First-principles data

r2SCAN run on MoFe2Pt3(110) slab (P4/mmm), 5.7-Å-thick slab finished: specific surface energy = 2.52 J/m²
PBEsol run on SrTiO3 (R-3), (11-20) surface, 10.7 Å film finished: specific surface energy = 0.61 J/m²
PBEsol run on CoNi3(100) slab (Imm2), 4.9-Å-thick slab finished: magnetic moment per atom = 1.01 μB per atom
SevenNet-0 (machine-learned potential) run on Ta3Mo5(100) slab (I4/mmm), 9.0-Å-thick slab finished: specific surface energy = 2.47 J/m²
r2SCAN+SOC run on Y2IrIn(110) slab (P4/mmm), 9.7-Å-thick slab (remark: doubtful: it includes the strain energy of another functional's geometry) finished: specific surface energy = 1.06 J/m²
PBEsol run on Hf6BGe2 (P31m), W_Hf (14-fold site), 1/18 substitution finished: electronic DOS in a window of about ±0.4 eV centered on the Fermi energy = 0.512 states/eV per atom
TASK run on BaMgAsH (P3m1), (11-20) surface, 9.0 Å film finished: electron affinity (EA) = 0.94 eV
HSE12s run on TiAl3-type Pd3In (I4/mmm), Y substituting for In, 20% Y finished: electronic DOS in a window of about ±0.4 eV centered on the Fermi energy = 0.253 states/eV per atom